DFT results

compound & system & functional & remark & result \\
\hline
(101) face of α-cristobalite (SiO2) bearing 4.9 single silanols (≡Si–OH) per square nanometre & reaction O-H* + SnI4 → O-SnI3* + HI (first ligand exchange), computational cell spanning 1.63 nm^2 & HSE06-D3(BJ)//r²SCAN+rVV10 & r2SCAN+rVV10 missed its lab check on barriers & barrier height ΔE‡ referenced to the adsorbed reactant state 1.26 eV; transition state energy ETS referenced to the non-interacting reactants 0.29 eV; reverse barrier from the adsorbed products 0.43 eV; effective activation barrier E_eff (maximum height of any state above any preceding state, desorption included) 1.29 eV \\
otherwise adsorbate-free Si(001)-(2×1) slab containing rebonded SB steps & reaction Cl* + H* → HCl(g) (recombinative desorption) at the two atoms of the upper terrace's last dimer (Si-Cl and Ge-H), 4.73 nm² simulation cell & RPBE//r²SCAN+rVV10 & r2SCAN+rVV10 missed its lab check on barriers; a bare dimer is flat rather than buckled in some state; a structure isn't fully relaxed; no saddle was found; other bonds change too; the steps were kept buckled, though a level form with spins is lower in some methods & activation barrier 1.79 eV \\